Simulation summary

| Compound | System | Theory | Remark | Result |
|---|---|---|---|---|
| perovskite SrTiO3 | (111) film at -1% biaxial strain, space group P-1, pseudocubic axes a ≤ b ≤ c, single domain at 0 K and fixed strain | LDA | the same calculation in r2SCAN+rVV10 missed its lab check; functionals disagree on whether it's polar; the soft mode is very sensitive to the pseudopotentials; omits the quantum motion that keeps real SrTiO3 non-polar | relative permittivity normal to the film between −1 and +1 MV/cm 199; out-of-plane polarization change ΔP⊥ under an applied field of 1 MV/cm 17.57 μC cm⁻²; volumetric energy storage density (ESD) at 1 MV/cm applied across the film thickness 7.10 J/cm³ |
| SrTiO3 (perovskite, 4 f.u. cell, 1 Hf in place of Ti) | (110) film at 0% biaxial strain, space group P1, pseudocubic axes a ≤ b, single domain at 0 K and fixed strain | r²SCAN+rVV10 with PBEsol's Born charges and ε∞ | this method missed its lab check; for one orientation of the dopants; seems to include a switch that may be irreversible; the cell is polar, so this may be a frozen ferroelectric's response; omits the quantum motion that keeps real SrTiO3 non-polar | relative permittivity normal to the film between −1 and +1 MV/cm 207; induced out-of-plane polarisation at a field of 1 MV/cm, in the stiffer sense 6.23 μC cm⁻²; out-of-plane Wst at 1 MV/cm (stiffer field polarity) 2.88 J/cm³ |